Calculated properties

r2SCAN+rVV10 predicts that a gain peak (mostly the Si-O stretch of O bonded to Mo and Si) in the infrared difference spectrum (after less before, reacting groups only, field normal to the surface, 20 cm-1 line width) of the step O-H* + Mo(NMe2)4 → O-Mo(NMe2)3* + HNMe2 on SiO$_2$(101) (α-cristobalite, 4.9 single silanols/nm²) (in-plane cell area of 1.6 nm²) (remark: such values missed their lab check in r2SCAN+rVV10; the product may have lower forms) has a vibrational frequency in the harmonic approximation of 1059 cm^-1. DFT-HSE06 predicts that a defect pair of lithium replacing aluminum and sulfur replacing nitrogen in w-aluminum nitride (charge 0, spin 1/2, about Cs symmetry, nucleus: N with 3 Al at 1.89 to 1.90 Å and 1 Li at 2.21 Å, with the most spin) has a ¹⁴N isotropic hyperfine coupling constant of 21.5 MHz, a ¹⁴N anisotropic hyperfine constant b (A∥ = a + 2b) of 35.2 MHz, a ¹⁴N nuclear quadrupole coupling constant of 5.39 MHz, a η$_Q$ of 0.01, a net spin within the atom's Voronoi cell of 0.743 electrons and a net s-electron spin within the atom's projector augmented-wave sphere of 0.017 electrons. r2SCAN-D4/SMD//B3LYP-D4 predicts that Sc–O bond cleavage by F⁻ in the scandium silicate cluster model Sc(OH)$_2$(H$_2$O)-OSi(OH)$_3$ in aqueous solution (plus 3 explicit H2O, etchant conc. 1 M, route beginning with attachment of the incoming group to the metal) (remark: this method missed its lab check; the change with temperature is unreliable; the metal has fewer neighbors than in many solids, so may react far more easily than its film; the metal may hold too few waters; ωB97M-V's barriers on metals are below measured ones; forms with a further bridge, which can be much lower, were left out) has a log10 k (Eyring, per bond, k in s⁻¹, 80 °C, 1 M etchant) of 6.9. DFT-HSE06 predicts that platinum in an interstitial position in zinc-blende indium antimonide (remark: a lower state may be missing; a further charge may be stable; this method missed its lab check) has an only stable charge state of 0.00 e. rev-vdW-DF2 gives MoH2Cp2 adsorbed on Mo(110) precovered with 11.4 NH per nm² (in-plane cell area 1.75 nm²) (remark: this method missed its lab check on clean surfaces; it may split as it lands; an adsorbate's ring lies on the surface, and has nearly left its metal; an adsorbed state may be short-lived; it binds differently on the clean surface) a change in adsorbate binding energy from the clean surface (positive = weakened, negative = strengthened) of 3.83 eV. DFT-HSE06 predicts that Zn on In's site next to Zr on In's site in bixbyite In2O3 (space group Ia-3) (charge +1, spin 1/2, on the In site with 6 O at a mean 2.19 Å and the In site with 6 O at a mean 2.19 Å, about C1 symmetry, nucleus: O with 4 In at 2.15 to 2.27 Å, 2.66 Å from the atom with the most spin) has a N$_p$↑ − N$_p$↓ in the atom's PAW sphere of 0.075 electrons. DFT-r2SCAN predicts that an In atom (bonded to 5 O; 2.56 Å from the defect) at interstitial H (charge +1; as a hydroxyl; nearest metals In at 2.5 Å, In at 2.6 Å, Zn at 2.6 Å, In at 2.7 Å and Zn at 2.7 Å) in amorphous In-Ga-Zn-O (In:Ga:Zn = 5:1:3) (remark: such values missed their lab check, which had only other elements; a learned potential made the glass) has a nuclear quadrupole interaction constant C_Q(¹¹⁵In) of 242 MHz and an asymmetry parameter η of the electric field gradient tensor of 0.85. HSE06 ΔSCF on r2SCAN+rVV10 geometries gives a surface Hf atom (bonded to 6 O, and to N of the adsorbate; 1.8 Å below the adsorbate-free surface's top heavy atom) beside intact adsorbed HNEtMe on hydroxylated monoclinic HfO2(-111), with 2.3 terminal OH and 2.3 bridging OH per nm² (coverage 0.76 per nm²) (remark: its lab check passed, but had no case like this; its calibration, in a metal, may not carry over; less sure for a transition metal in a compound) a Hf 4f7/2 BE (vs. E$_{vac}$ of the adsorbate-free surface, one-point calibration to experiment) of 21.46 eV. r2SCAN+rVV10//rev-vdW-DF2 gives the reaction CHCHCHCHCC* → CCHCHCHCC* + H* on Rh(100) (remark: not checked against measurements) a reaction energy for separately adsorbed reactants and products of -0.10 eV. HSE06 on r2SCAN geometries gives an O atom (bonded to 1 In and 3 Zn at 1.90 to 2.44 Å) in a-InZnO (In:Zn = 1:3) (quenched structure 7, no defects) (remark: such values missed their lab check; a learned potential made the glass) a ¹⁷O QCC (C_Q) of 3.46 MHz. r2SCAN+rVV10 gives a C atom (in C12H29N3Ta; bonded to 3 H and C; 1.6 Å above the adsorbate-free surface's top heavy atom; one of 2 alike) of reacted Ta(NtBu)(NEt2)3 (split into C12H29N3Ta (on Si) and C4H10N (on Si)) on clean Si(100)-p(2×2) with buckled dimers (areal coverage of 0.42 per square nanometer) (remark: other products may be lower) a length of the C–H bond of 1.09 Å and a length of the C–C bond of 1.52 Å. DFT-r2SCAN predicts that a Ga atom (bonded to 5 O; 3.00 Å from the defect) at interstitial H (charge -1; as H on metal; nearest metals Ga at 1.8 Å, In at 2.0 Å, In at 2.1 Å, Ga at 3.0 Å and Ga at 3.6 Å) in a-InGaO (In:Ga = 1:2) (remark: such values missed their lab check; a learned potential made the glass; usually not the lowest form at this charge) has a ⁷¹Ga QCC (C_Q) of -9.9 MHz and an asymmetry parameter η of the electric field gradient tensor of 0.24. DFT-r2SCAN predicts that an O atom (neighbours Ga at 1.81 Å (which has 4 O), Zn at 1.97 Å (5 O), In at 2.12 Å (4 O); 3.86 Å from the defect) at interstitial H (charge -1; as H on metal; nearest metals In at 1.8 Å, In at 2.2 Å, Zn at 2.4 Å, Ga at 3.1 Å and Ga at 3.3 Å) in amorphous InGaZnO$_4$ (a-InGaZnO$_4$) (remark: not checked against measurements; a learned potential made the glass; usually not the lowest form at this charge; includes a lasting rearrangement of the glass; without the cell's charged background, about 0.2 eV higher per unit of positive charge; with the core hole its sign may differ) has an initial-state O 1s core-level binding energy shift relative to the O average in the defect-free film of -0.18 eV and an initial-state O 1s core-level shift (CLS) from the same atom's binding energy in the pristine structure of -0.93 eV. DD-RSH-CAM gives interstitial Zn in Al2SbAs (space group P-4m2) (an ordered alloy) a Zn–As nearest-neighbour bond length for charge +2 of 2.57 Å, a Zn–Al nearest-neighbour bond length for charge +1 of 2.75 Å and a Zn–Al nearest-neighbour bond length for charge 0 of 2.72 Å. HSE06 on r2SCAN geometries gives a Ga atom (bonded to 5 O; 3.98 Å from the defect) at an O vacancy (charge 0; the missing O was bonded to 2 Ga and 1 Zn; nearest metals Ga at 1.2 Å, Ga at 1.6 Å, Zn at 2.1 Å, Zn at 2.8 Å and Ga at 3.2 Å) in a-GaZnO (Ga:Zn = 1:1) (remark: such values missed their lab check; a learned potential made the glass) a ⁷¹Ga QCC (C_Q) of -16.9 MHz. DFT-r2SCAN predicts that a PbGeSSe monolayer of the SnS structure type whose top side carries Ge and S and whose bottom side carries Pb and Se (initialized with a polar distortion and relaxed) (remark: not checked against measurements) has a unit-cell length along the armchair direction of 4.664 Å, a lattice parameter in the zigzag direction of 3.939 Å, a thickness t between the top and bottom planes of atoms of 2.78 Å, a cation off-centering along the armchair direction of 0.533 Å, an in-plane electric polarisation (P_2D) of 374 pC/m and an electrostatic potential step ΔV (upper minus lower vacuum) of -1.186 V. DD-r2SCAN gives Co on Si's site in 3C-SiC (space group F-43m) (net spin 0 μB at charge +1 and 1 μB at charge 0) (remark: a lower electronic state was found; from an extrapolated curve; such barriers missed their lab check, and real ones can be far lower) a classical electron trapping barrier from configuration-coordinate potential energy curves, defect charge +1 before capture of 0.77 eV. DFT-r2SCAN gives silicon replacing tin in cassiterite (tin dioxide) (net magnetization 1 μB (q = +1), 0 μB (q = 0)) (remark: one charge would lose its carrier to a band) a ΔQ (+1/0) of 0.75 amu^½ Å and a largest atom displacement on changing charge state, +1/0 of 0.02 Å. DFT-r2SCAN predicts that interstitial Ir in ZrSi2 (space group Cmcm) has a net Bader charge of iridium of -2.99 e, a μ(Ir) of 0 μB, a trace of the relaxation volume tensor of 18.1 Å3, a closest Ir-Si contact of 2.31 Å and a closest Ir-Zr contact of 2.95 Å. DFT-r2SCAN predicts that Zn substituting for Al at the As core of a 30° Shockley partial in cubic AlAs (aluminum arsenide) (space group No. 216) (Burgers vector 1/6⟨112⟩, line along ⟨110⟩, glide plane (111), core structure: glide set, with its core atoms paired along the line, one defect per 16.1 Å of line) has a d$_{NN}$(Zn), bulk, q = -1 of 2.45 Å and a q_Löwdin(Zn), bulk, defect charge -1 of 1.26 e. ωB97M-V/SMD//B3LYP-D4 gives TS2 for cleavage of the Sn–O bond of the SnO$_2$ model cluster Sn(OH)$_3$-OSn(OH)$_3$ by HF in water (6 further explicit waters, etchant at 1 mol/L, a path on which the metal first binds the new group; at this point: 2 H transfers) a Sn(central)–O(leaving) Wiberg index of 0.33, an IAO partial charge of the central Sn of 1.99 e and an IAO-derived partial atomic charge on the O being displaced of -0.75 e. PBEsol on r2SCAN geometries predicts that Be on Ni's site in amorphous Ni50Ta50 (mean over sites) (remark: not checked against measurements; a learned potential made the glass; only 2 sites gave a value; sites were chosen for an easy hop of the host's atom) has an energy gained on bringing a Ni vacancy from far away to a neighbouring site of -0.18 eV and a jump barrier into an adjacent nickel vacancy of 1.60 eV. DFT-HSE06 predicts that bismuth replacing boron in zinc-blende boron arsenide (ground-state structure at each charge state q) (remark: not checked against measurements) has a minimum principal component of the elastic dipole tensor for q = 0 (positive = expansive) of 22.9 eV, an intermediate principal elastic dipole component, charge 0 (sign convention: positive = expansive) of 22.9 eV and an elastic dipole tensor, max. principal value (q = 0, > 0 for expansion) of 30.4 eV. r2SCAN+rVV10 gives the reaction Te-O + HF → Te-F + H-O of one molecule with one Te-O bond in non-crystalline TeO$_2$ (one 1.99 Å bond taken as typical, in a 126° Te–O–Te linkage with 4 O on the attacked Te and 2 Te on the leaving-group O, once the product has formed) (remark: a learned potential made the glass; other bonds change too; the molecule splits at another bond first; the attacked bond doesn't fully break) an attacked-Te Bader charge of 2.42 e, a Bader effective charge of the departing O atom of -1.21 e, a net atomic charge of the molecule's F from Bader analysis of -0.76 e and a Bader charge of the transferred hydrogen of 0.66 e. LAK on r2SCAN geometries predicts that an In atom (bonded to 5 O; to 6 O without the defect; 2.34 Å from the defect) at an O vacancy (charge +2; the missing O was bonded to 2 In and 2 Zn; nearest metals Zn at 2.1 Å, In at 2.3 Å, Zn at 2.5 Å, In at 3.0 Å and In at 3.6 Å) in a-InZnO (In:Zn = 1:1) (remark: such values missed their lab check, which had only other elements; a learned potential made the glass; includes a lasting rearrangement of the glass) has a nuclear quadrupole interaction constant C_Q(¹¹⁵In) of 294 MHz. DFT-r2SCAN predicts that C on Al's site next to C on Al's site in α-Al2O3 (space group R-3c) (charge -2, Ci symmetry, local vibrational mode: the 5th highest of 5) (remark: its lab check passed, but had no case like this) has a ¹²C→¹³C isotope shift of the harmonic frequency with both defect C atoms substituted of -10.6 cm^-1. ωB97M-V//r2SCAN+rVV10 gives the reaction OH* + tBuOH → OtBu* + H2O (surface group's replacement) on hexagonal wurtzite ZnO(0001) surface hydroxylated with 5.6 bridge-bonded OH per nm² (A = 1.08 nm² per surface cell) (remark: not checked against measurements; the polar slab has an unscreened field) an E$_{ads}$ before reaction (negative = bound) of -1.21 eV and an energy change from the separated reactants to the separated products, at the energetically preferred site found of -0.20 eV. r2SCAN+rVV10 predicts that a supported Fe_2 cluster on a single layer of MoTe$_2$ (remark: this method missed its lab check; reactions weren't searched for, so a lower one may exist) has an energy of the configuration with broken surface bonds relative to the lowest-energy intact one of -1.79 eV. DFT-r2SCAN gives an In atom (bonded to 5 O at 2.06 to 2.28 Å) in amorphous In-Ga-Zn-O (In:Ga:Zn = 2:1:3) (quenched structure 5, no defects) (remark: such values missed their lab check, which had only other elements; a learned potential made the glass) a nuclear quadrupole interaction constant C_Q(¹¹⁵In) of -191 MHz and an asymmetry parameter η of the electric field gradient tensor of 0.72. DFT-r2SCAN gives Ni on Zr's site in Pb2ZrTiO6 (space group R3m) an unpaired electron count at charge 0 of 0.0, an unpaired electron count at charge -2 of 2 and an unpaired electron count at charge -4 of 0.0. harmonic transition-state theory on r2SCAN+rVV10//rev-vdW-DF2 gives the reaction HI* → H* + I* on Ru(0001) precovered with 6.9 Cl per nm² (1.02 nm² cell) (remark: the same calculation in rev-vdW-DF2 missed its lab check on clean surfaces' barriers; any barrier to entering the layer is left out) a common logarithm of the reaction probability per surface collision from the gas phase at 300 °C, layer blocking not included of -0.5. ωB97M-V//ωB97X-D3(BJ) gives the gas-phase reaction Rh(Me-amd)(CO)$_2$ + PH$_3$ → RhH(Me-amd)(PH$_2$)(CO)$_2$ (Me-amd: N,N'-dimethylacetamidinate) (remark: this method missed its lab check on activation energies) an enthalpic barrier at 298 K from infinitely separated reactants along the singlet reaction path of 64.1 kJ/mol.